Computed values

Compound; Symmetry; Functional; Result
La3Zn9Ga2; Immm; r²SCAN; "unscreened plasma energy of the conduction electrons 3.43 eV; minimum unscreened plasma energy over polarizations 2.81 eV; energy of the lowest-lying plasmon 12.82 eV; Q_LSP (−ε′/ε″) at 633 nm 0.29; solar-weighted absorptance of an optically thick sample 34 %; visible transmittance T_vis at a film thickness of 10 nm 19 %"
AuRuY2; Fm-3m; r²SCAN; "unscreened plasma energy of the conduction electrons 5.56 eV; energy of the lowest-lying plasmon 11.18 eV; Q_LSP (−ε′/ε″) at 633 nm 0.26; solar-weighted absorptance of an optically thick sample 39 %; visible transmittance T_vis at a film thickness of 10 nm 34 %; ⟨ε_2^inter⟩ (800–2500 nm) 31"
NbRhP; P-62m; r²SCAN; "unscreened plasma energy of the conduction electrons 2.28 eV; minimum unscreened plasma energy over polarizations 2.15 eV; energy of the lowest-lying plasmon 22.01 eV; solar-weighted absorptance of an optically thick sample 45 %; visible transmittance T_vis at a film thickness of 10 nm 24 %; spectral extent of optical hyperbolicity 0.00 eV"
CaPd6Pt3Sr2; R-3m; r²SCAN; "unscreened plasma energy of the conduction electrons 2.76 eV; minimum unscreened plasma energy over polarizations 2.45 eV; energy of the lowest-lying plasmon 9.09 eV; Q_LSP (−ε′/ε″) at 633 nm 0.30; solar-weighted absorptance of an optically thick sample 39 %; visible transmittance T_vis at a film thickness of 10 nm 26 %"
Pd2ScZn10; Fmmm; r²SCAN; "unscreened plasma energy of the conduction electrons 5.41 eV; minimum unscreened plasma energy over polarizations 5.29 eV; energy of the lowest-lying plasmon 12.05 eV; Q_LSP (−ε′/ε″) at 633 nm 0.61; solar-weighted absorptance of an optically thick sample 29 %; visible transmittance T_vis at a film thickness of 10 nm 28 %"
PRu2Ta; Pnma; r²SCAN; "unscreened plasma energy of the conduction electrons 2.13 eV; minimum unscreened plasma energy over polarizations 1.96 eV; solar-weighted absorptance of an optically thick sample 44 %; visible transmittance T_vis at a film thickness of 10 nm 12 %; spectral extent of optical hyperbolicity 0.00 eV; ⟨ε_2^inter⟩ (800–2500 nm) 21"
AlTi2V; Fm-3m; r²SCAN; "unscreened plasma energy of the conduction electrons 2.83 eV; energy of the lowest-lying plasmon 16.84 eV; solar-weighted absorptance of an optically thick sample 47 %; visible transmittance T_vis at a film thickness of 10 nm 20 %; ⟨ε_2^inter⟩ (800–2500 nm) 27"
InLa2Pt3Si4; P-4m2; r²SCAN; "unscreened plasma energy of the conduction electrons 4.51 eV; minimum unscreened plasma energy over polarizations 2.47 eV; energy of the lowest-lying plasmon 15.73 eV; solar-weighted absorptance of an optically thick sample 47 %; visible transmittance T_vis at a film thickness of 10 nm 29 %; spectral extent of optical hyperbolicity 0.00 eV"